Computed values

## amorphous InGaZnO$_4$ (a-InGaZnO$_4$), Ga atom (bonded to 5 O; 2.99 Å from the defect) at interstitial H (charge +1; as a hydroxyl; nearest metals In at 2.4 Å, Zn at 2.5 Å, Zn at 2.6 Å, In at 2.6 Å and Ga at 2.7 Å)
HSE06 on r²SCAN geometries results
remark: such values missed their lab check; a learned potential made the glass
C_Q(⁷¹Ga): -18.7 MHz

## amorphous Ga$_2$O$_3$ (a-Ga$_2$O$_3$), Ga atom (bonded to 6 O; 3.52 Å from the defect) at interstitial H (charge +1; as a hydroxyl; nearest metals Ga at 2.3 Å, Ga at 2.4 Å, Ga at 2.4 Å, Ga at 2.8 Å and Ga at 3.0 Å)
HSE06 on r²SCAN geometries results
remark: such values missed their lab check; a learned potential made the glass
C_Q(⁷¹Ga): -13.5 MHz

## amorphous InGaZnO_x (In/Ga/Zn molar ratio 1/3/2), Ga atom (bonded to 4 O; 2.75 Å from the defect) at interstitial H (charge -1; as a hydroxyl; nearest metals Ga at 2.4 Å, Ga at 2.5 Å, Ga at 2.5 Å, Ga at 2.7 Å and In at 3.3 Å)
LAK on r²SCAN geometries results
remark: such values missed their lab check; a learned potential made the glass; it may ionize in a larger cell; metals trap two of the electrons, and in HSE06 such forms are almost never as stable as charge +1
C_Q(⁷¹Ga): 16.7 MHz